Computed values

crystal & symmetry & case & theory & remark & result \\
\hline
Re$_2$C & P6$_3$/mmc, No. 194 & silver atom occupying a rhenium lattice site (Ag$_{Re}$), 1 in every 16 substituted & MACE-MPA-0 (machine-learned potential) & - & substitution energy 2.67 eV \\
Hf$_2$TiZrO$_8$ & P$\bar{4}$2m, No. 111 & - & DFT-PBEsol & - & formation energy -3.42 eV/atom \\
ordered CdSe$_{0.25}$Te$_{0.75}$ & Cm, No. 8 & (010) face, film thickness 9.2 Å & MACE-MPA-0 (machine-learned potential) & - & surface energy 0.15 J/m2 \\
HfZrO4 & Pmmn & (010) surface, 7.1 Å film & HSE06@PBE & - & electron affinity 1.61 eV \\
KYPt$_2$P$_2$ & Pmm2, No. 25 & neutral potassium vacancy (V$_{K}$), 24-atom supercell & DFT-PBE & - & density of states within about 0.4 eV of the Fermi level 0.458 states/eV per atom \\
LiAgTa$_2$O$_6$ & R32, No. 155 & - & DFT-PBEsol & - & transverse speed of sound in a polycrystal 2.945 km/s; elastic Debye temperature 435.7 K \\
Al$_5$GaN$_6$ & P31m, No. 157 & (10$\bar{1}$0) face, film thickness 4.7 Å & DFT-r2SCAN & - & calculated band gap 2.43 eV \\
rock-salt hafnium monocarbide & Fm$\bar{3}$m, No. 225 & (001) face, film thickness 4.7 Å & DFT-PBE & - & density of states within about 0.2 eV of the Fermi level 0.127 states/eV per atom \\
SbAsO4 & P21/m & - & PBE+D3(BJ) & - & mean electronic relative permittivity 4.422; long-wavelength refractive index (mean over directions) 2.103 \\
ordered NiGe$_{0.5}$Si$_{0.5}$ & P2$_1$/m, No. 11 & (001) face, film thickness 17.0 Å & DFT-PBEsol & - & surface energy 1.64 J/m2 \\
indium(II) telluride & I4/mcm, No. 140 & zinc atom occupying an indium lattice site (Zn$_{In}$) (4-fold site), dopant: Zn, 25% & DFT (LDA) & - & calculated gap between filled and empty levels 0.000 eV \\
Ge$_5$Si$_7$ & Cm, No. 8 & neutral silicon vacancy (V$_{Si}$) (site 2 of 7), Ge-rich environment, 36 atoms per supercell & DFT (LDA) & doubtful: it includes the strain energy of another functional's geometry & formation energy 3.46 eV \\
TiIrSi$_2$ & - & slab cut parallel to the (010) plane, about 9 Å thick, orientation given in the ordered crystal's axes, with germanium in place of the outermost silicon & DFT-PBEsol & - & mean distance to the nearest neighbour 2.400 Å; height between the outermost atoms 9.133 Å; distance from a replaced site to the nearest atom of the rest of the film 2.561 Å \\
Sr2Ca2SiGe & Pmn21 & (100) surface, 4.9 Å film & DFT-PBE & doubtful: it includes the strain energy of another functional's geometry & surface energy 0.70 J/m2 \\
Sn3Se2Te & P-3m1 & neutral Sn-on-Te antisite, 24-atom cell, from the pure elements & PET-OMat-S (machine-learned potential) & - & formation energy 1.51 eV \\
Mg12As6BiP & R-3m & - & PET-OMAD-S (machine-learned potential) & doubtful: the cell and its end members may not have kept one structure & energy of mixing from Mg6As3P and Mg6As3Bi in the R-3m structure 12.02 meV/atom \\